At the r2SCAN level, the (211) surface of Ta4ZnB (P4/mcc) shows a work function of 4.48 eV.

At the r2SCAN level, Ag16Cu8NiO4(PO4)7 (P1) shows a largest atomic moment of 0.59 μB and a magnetisation of 0.01 T.

According to r2SCAN, Ba2Fe2OS2F2 (I4/mmm) has a density of 5.17 g/cm³ and an energy above competing phases of 39 meV/atom.

At the r2SCAN level, MgTi16Fe15 (Fm-3m) shows a shear modulus of 108 GPa and a Young's modulus of 274 GPa.

According to r2SCAN, the Sc2In2S (0001) surface (R-3m) has a work function of 3.99 eV.

According to r2SCAN+U, Ti2WO6 (P-31m) has an energy of a vacancy of O in a face of 4.27 eV.

According to r2SCAN+U, Fe7Re(PO4)8 (Pm) has a density of 4.01 g/cm³, an energy above competing phases of 46 meV/atom and a states at Fermi level of 0.19 per eV per atom.

According to PBEsol, Zr6C5 (C2/m) has a magnetic moment of 0.00 μB per atom.

At the r2SCAN level, Ni3CuO (Pm-3m) shows a formation energy of -0.15 eV per atom.

According to r2SCAN, Co14Pd (P42/mnm) has a largest atomic moment of 2.07 μB, a magnetisation of 1.82 T, a size of the spin polarisation at Fermi level of 73 % and a lead of parallel spins over the best other order of 135 meV per magnetic atom.

At the r2SCAN level, Bi6O8S (C2/m) shows a formation energy of -1.12 eV per atom.

According to r2SCAN, the Tb2Ir2Be (100) surface (C2/c) has a surface energy of 1.53 J/m².

According to r2SCAN, Cu2Ga2Se3S (C2) has a shear modulus of 34 GPa and a Young's modulus of 88 GPa.

According to r2SCAN, a neutral missing O atom in NaAgO (I4/mmm) has a change of the net moment by a vacancy of 0.00 μB.

At the vdW-DF-cx level, 2H-SnS2 shows a formation energy of -0.45 eV per atom. In experiments on it, the formation enthalpy is -153.6 kJ/mol, or -0.5307 eV/atom (298 K).

At the r2SCAN level, CoRu3Ga (Cm) shows a bulk modulus of 233 GPa.

At the PET-OMat, by classical dynamics at 300 K level, NdNi6Ge4 (P-6m2) (temperature: 1600) shows a linear thermal expansion at 300 K in dynamics under a universal potential of 13.6 10⁻⁶/K.

According to HSE06, ordered Mg0.25Hg0.25Cd0.5S (I-42m) has a magnetic moment of 0.00 μB per atom.

At the r2SCAN level, Sc4SnN3 (P63/mmc) shows an elongation of the equilibrium shape of 1.35, a flatness of the equilibrium shape of 1, a share of the equilibrium shape on its main form of face of 50 %, a mean surface energy of the equilibrium shape of 1.643 J/m², a formation energy of a 5 nm particle of -1.618 eV per atom and a sphericity of the equilibrium shape of 0.93.

According to r2SCAN+rVV10, the SrGa2As2 (210) surface (P2/m) has a surface energy of 0.61 J/m².

At the r2SCAN+rVV10 level, Na6LiBa2 (P-3m1) shows a formation energy of 0.02 eV per atom.

At the r2SCAN level, Ti3NbIr2 (P4/mmm) shows a formation energy of -0.66 eV per atom.

According to r2SCAN, Ni3RhGe2 (Pmc21) has a shear modulus of 57 GPa and a Young's modulus of 156 GPa.

At the r2SCAN level, Ag2CdSnTe2Se2 (P1) (elements: metals) shows an energy of the cheapest swap of two unlike atoms of 0.18 eV.

According to r2SCAN, InSbO4 (P2/c) has a volume of 12.1 Å³ per atom.

According to r2SCAN, RaAg2S2 (I41/amd) has a density of 5.88 g/cm³, an energy above competing phases of -12 meV/atom and a cohesive energy of 3.64 eV/atom.

According to PBEsol, the ThOs2Ge2 (001) surface (I4/mmm) has a surface energy of 1.45 J/m².

At the r2SCAN+rVV10 level, Zn2TeSe (P-4m2) shows a mean surface energy of the equilibrium shape of 0.46 J/m², a share of the equilibrium shape on its main form of face of 67 %, a flatness of the equilibrium shape of 1.01, an elongation of the equilibrium shape of 1, a sphericity of the equilibrium shape of 0.911 and a formation energy of a 5 nm particle of -0.560 eV per atom.

At the r2SCAN level, V6IrAl (Pm-3) shows a volume of 13.5 Å³ per atom.

At the r2SCAN+rVV10 level, La3IrCl3 (I4132) shows a bulk modulus of 31 GPa.

At the r2SCAN level, the Pr2CoAl4Si2 (001) surface (I4/mmm) (non-spin-polarized) shows a surface energy of 0.79 J/m².

At the r2SCAN+rVV10 level, Cu2AuInBi2 (Cmcm) shows a volume of 21.6 Å³ per atom.